- Hf2Zr2N3 (I4/mmm): HSE06 hybrid DFT density of electronic states g(E) within roughly 0.2 eV on either side of the Fermi level 0.356 states/eV per atom
- GaAlB2N4 (Pm): DFT (PBEsol) n∞ (orientational average) 2.268
- Lu2Ge2O7 (C2/m): SevenNet-l3i5 (machine-learned potential) frequency of the lowest Γ-point optical mode (negative values denote imaginary frequencies) -36.04 cm^-1
- Mo2WB2 (P4/mbm): r2SCAN meta-GGA formation energy from the elements -0.37 eV per atom